Formula	Space group	System	Functional	Photovoltaic efficiency η in sunlight [%]	Open-circuit voltage under solar illumination [V]	Short-circuit responsivity under the solar spectrum [mA/W]	Fill factor under solar illumination [%]
Ba3InAsP2	Cmce	light: sun, lifetime: 1, gap: HSE06, bands: semilocal	a photovoltaic cell's simulation (drift-diffusion, with HSE06's gap and AMSET on r2SCAN's bands)	11.0	0.54	294	70